Computed values

Formula  Space group  Theory  Result
Cs2NdSmSe4  P2/m  r2SCAN+rVV10  m_e* at 3° from the ab-plane normal 0.61 m_e; electron mass transverse to that direction 0.45 m_e
RbKFeO3  P-1  r2SCAN+U  largest local spin moment inside an integration sphere 3.13 μB